Calculated properties

## trigonal Lu3Hf13AsTe31 in #156
r2SCAN meta-GGA results
mass density: 7.38 g/cc
decomposition energy (negative if stable): 39 meV per atom
cohesive energy (E_coh): 4.53 eV per atom
N(E_F): 0.21 per eV per atom